[r2SCAN ΔSCF on r2SCAN+rVV10 geometries] amorphous Si3N4 with surface densities of 4.3 F per nm² and 4.3 NH per nm², surface N atom (bonded to H and 2 Si, and to W of the adsorbate; 0.7 Å below the adsorbate-free surface's top heavy atom) beside intact adsorbed WF6, coverage 0.86 per nm² (remark: its lab check passed, but had no case like this; one small patch, and a learned potential made the glass; the surface is metastable, as it has a lower form; at best metastable, as a reacted form is lower): binding energy E_b of the nitrogen 1s level with respect to the vacuum level of the surface without adsorbates (calibrated to one measured line) = 403.71 eV, binding energy offset of the nitrogen 1s photoemission peak from the substrate's own peak = 0.89 eV, N 1s CLS in the initial-state approximation, relative to the substrate peak = 0.81 eV, screening component of the substrate-referenced nitrogen 1s binding-energy shift = 0.08 eV